DFT results

compound & system & method & remark & mean Bader charge per cation in cation plane 1 [e] & mean Bader charge per cation in cation plane 2 [e] & mean Bader charge per cation in cation plane 3 [e] & mean Bader charge per cation in cation plane 4 [e] & mean Bader charge per cation in cation plane 5 [e] & mean Bader charge per cation in cation plane 6 [e] \\
\hline
a shorted capacitor of tetragonal (P4mm) PbTiO3 (001) between SrO-ended SrRuO3(001) electrodes & 17 cation planes thick, ending in TiO2, cubic perovskite SrRuO3 strained to fit the film, abrupt single-domain model, planes counted from the interface that the polarization points away from & r²SCAN+rVV10 & not checked against measurements & 2.31 & 1.44 & 2.32 & 1.44 & 2.32 & 1.44 \\
metal–ferroelectric–metal stack (P4mm BaTiO$_3$ (001) film, RhAl (001) electrodes with Rh termination, short-circuited) & 16 cation planes thick, ending in TiO2 below and BaO above, CsCl-type RhAl strained to fit the film, abrupt single-domain model, polarized toward the top interface, planes counted from the interface that the polarization points away from & r²SCAN+rVV10 & not checked against measurements; the electrode is strained by up to 5.7% & 2.17 & 1.57 & 2.28 & 1.56 & 2.29 & 1.56 \\
a shorted capacitor of polar (Pca21) Hf0.5Zr0.5O2 (001) between W(110) electrodes & 8 cation planes thick, ordered alloy, bcc W strained to fit the film, abrupt single-domain model, polarization counted from cubic fluorite, with W in place of all the outermost cations and 1 O added for each outermost cation at its top interface, polarized toward the top interface, planes counted from the interface that the polarization points away from & r²SCAN+rVV10 & not checked against measurements & 2.44 & 2.67 & 2.67 & 2.67 & 2.67 & 2.67 \\
a shorted capacitor of tetragonal (P4mm) KNbO3 (001) between TiN(001) electrodes & 17 cation planes thick, ending in KO, rock-salt TiN strained to fit the film, abrupt single-domain model, polarity named as it started, planes counted from the interface that the polarization points away from & r²SCAN+rVV10 & not checked against measurements; the electrode is strained by up to 6.0%; the film lost most of its polarization as it relaxed & 0.80 & 2.77 & 0.83 & 2.82 & 0.83 & 2.82 \\
a shorted capacitor of polar (Pca21) Hf0.5Zr0.5O2 (001) between Al(110) electrodes & 8 cation planes thick, ordered alloy, fcc Al strained to fit the film, abrupt single-domain model, polarization counted from cubic fluorite, planes counted from the interface that the polarization points away from & r²SCAN+rVV10 & not checked against measurements; the electrode is strained by up to 6.9%; an electrode reconstructed & 2.44 & 2.67 & 2.67 & 2.67 & 2.67 & 2.67 \\
a shorted capacitor of tetragonal (P4mm) BaTiO3 (001) between TiC(001) electrodes & 16 cation planes thick, ending in TiO2 below and BaO above, rock-salt TiC strained to fit the film, abrupt single-domain model, polarized toward the top interface, planes counted from the interface that the polarization points away from & r²SCAN+rVV10 & not checked against measurements; the electrode is strained by up to 8.2% & 2.21 & 1.57 & 2.29 & 1.56 & 2.29 & 1.56 \\
a shorted capacitor of wurtzite AlN (0001) between Mo(111) electrodes & 8 cation planes thick, bcc Mo strained to fit the film, abrupt single-domain model, planes counted from the interface that the polarization points away from & r²SCAN+rVV10 & not checked against measurements; an electrode reconstructed & 2.39 & 2.40 & 2.40 & 2.40 & 2.40 & 2.40 \\
zero-bias MIM junction of FE Hf$_{0.5}$Zr$_{0.5}$O$_2$(001) (Pca2_1) with Pt(110) on both sides & 8 cation planes thick, ordered alloy, fcc Pt strained to fit the film, abrupt single-domain model, polarization counted from cubic fluorite, polarized from bottom to top, with one O vacancy in the outermost layer at the bottom interface, one per 79 Å², neutral cell, planes counted from the interface that the polarization points away from & r²SCAN+rVV10 & not checked against measurements; the electrode is strained by up to 5.7%; an electrode reconstructed & 2.58 & 2.67 & 2.67 & 2.67 & 2.67 & 2.67 \\